Simulation summary

elementary step RuO(C$_{2}$H$_{5}$)F$_{3}$* + H* → RuOF$_{3}$* + C$_{2}$H$_{6}$* on Ru(0001)
functional: harmonic transition-state theory on RPBE//rev-vdW-DF2
remark: only an estimate, as no saddle converged
log₁₀(k$_{1}$/s⁻¹), forward step, per site with θ = 1 for each adsorbed reactant, T = 200 °C: 1.4
log₁₀(k$_{1}$/s⁻¹), forward step, per site with θ = 1 for each adsorbed reactant, T = 300 °C: 3.5
log₁₀(k$_{1}$/s⁻¹), forward step, per site with θ = 1 for each adsorbed reactant, T = 400 °C: 5.0
log10 of the reverse rate coefficient in s⁻¹ per surface site at 300 °C, for unit coverages of the reacting species: -1.0

bond scission in adsorbed MoO(N(CH$_{3}$)$_{2}$) yielding the adsorbates MoO and N(CH$_{3}$)$_{2}$ on the Mo(111) facet
functional: harmonic transition-state theory on r²SCAN+rVV10//rev-vdW-DF2
remark: the same calculation in rev-vdW-DF2 missed its lab check on barriers
base-10 logarithm of the forward reaction rate constant in s⁻¹ at 200 °C: 5.6
base-10 logarithm of the forward reaction rate constant in s⁻¹ at 300 °C: 7.0
base-10 logarithm of the forward reaction rate constant in s⁻¹ at 400 °C: 7.9
log10 of the reverse rate coefficient in s⁻¹ per surface site at 300 °C, for unit coverages of the reacting species: 9.0